Calculated properties

Calculations on the (001) surface of Zr2TiRh3 (space group Immm) (21.9 Å film) with SG4 (remark: doubtful: it includes the strain energy of another functional's geometry) yield a surface formation energy of 1.71 J m-2. Calculations on the (100) surface plane of tetragonal AgAl (space group P4/mmm, tetragonal) (7.1 Å thin film) with HSE06 (remark: doubtful) yield a D(E) averaged from about 0.2 eV below to about 0.2 eV above EF of 0.362 states/eV per atom. With HSE06, we obtain for monoclinic Ga5Al7 (space group C2/m, monoclinic) a D(E) averaged from about 0.4 eV below to about 0.4 eV above EF of 0.380 states/eV per atom. Calculations on a neutral antimony vacancy defect (Vac_Sb) (site 2 of 6) in orthorhombic InGaAl2Sb4 (space group Amm2, orthorhombic) (pure-element reservoirs, 32-atom supercell) with HSE06 (remark: doubtful: it includes the strain energy of another functional's geometry) yield an E_form of 3.28 eV. Calculations on substitutional sulfur on the phosphorus site (S_P) in rhombohedral Y2PTe (space group R3m, rhombohedral) (14.3% S doping) with HSE06 yield a D(E) averaged from about 0.4 eV below to about 0.4 eV above EF of 0.375 states/eV per atom. With vdW-DF2, we obtain for hexagonal Ta5Ti (space group P-6m2, hexagonal) (remark: doubtful: it includes the strain energy of another functional's geometry) a heat of formation of 0.22 eV atom⁻¹. Calculations on substitutional boron on the carbon site (B_C) (next to 6 Ti) in rhombohedral Zr2WTi2C5 (space group R-3m, rhombohedral) (1/20 substitution) with HSE06 yield a D(E) averaged from about 0.4 eV below to about 0.4 eV above EF of 0.176 states/eV per atom. With r2SCAN, we obtain for substitutional palladium on the cobalt site (Pd_Co) in tetragonal Co2ZnGe (space group P4/mmm, tetragonal) (1/16 substitution) a substitution energy E_sub of -1.09 eV. With r2SCAN, we obtain for the (100) surface plane of triclinic Ag3Br2Cl2 (space group P-1, triclinic) (7.8 Å thin film) an ionization potential of 6.60 eV. With PET-OMat-S (machine-learned potential), we obtain for Hf5Co4Pd (space group P4/mmm) a Voigt–Reuss–Hill shear modulus of 45.71 GPa, a Hill-averaged Young's modulus of 124.1 GPa, an elastic tensor component C11 of 200.6 GPa, an elastic tensor component C12 of 109.3 GPa, an elastic tensor component C13 of 119.3 GPa and an elastic tensor component C33 of 211.6 GPa. With r2SCAN+rVV10, we obtain for tetragonal ReW2Ni12 (space group I4/m, tetragonal) a heat of formation of -0.06 eV atom⁻¹. Calculations on substitutional aluminum on the zinc site (Al_Zn) (site 4 of 5) in trigonal zinc oxide (space group P3m1, trigonal) (1/15 substitution) with LDA (remark: doubtful: it includes the strain energy of another functional's geometry) yield a substitution energy E_sub of -2.57 eV. With r2SCAN+rVV10, we obtain for huntite-type LaFe3B4O12 (remark: not the ground state) a highest spin moment of any atom of 4.093 μ_B. With PBEsol, we obtain for the (110) surface plane of tetragonal SnCdSe2 (space group P4/mmm, tetragonal) (8.7 Å thin film) a D(E) averaged from about 0.2 eV below to about 0.2 eV above EF of 0.137 states/eV per atom. Calculations on substitutional arsenic on the tellurium site (As_Te) (next to 3 Sb) in monoclinic GeSb2Se2Te2 (space group Cm, monoclinic) (1/12 substitution) with r2SCAN+rVV10 yield a substitution energy E_sub of 0.27 eV. Calculations on monoclinic Sc4N2O3 (space group C2/m, monoclinic) with MACE-MPA-0+D3(BJ) (machine-learned potential) yield a Voigt–Reuss–Hill shear modulus of 84.91 GPa, a Hill-averaged Young's modulus of 215.9 GPa, a maximum phonon frequency at Γ (simulation cell) of 727.8 cm^-1, a polycrystalline Poisson's ratio ν (Hill average) of 0.272, a polycrystalline longitudinal sound velocity of 8.352 km s⁻¹ and a vt (polycrystal) of 4.677 km s⁻¹.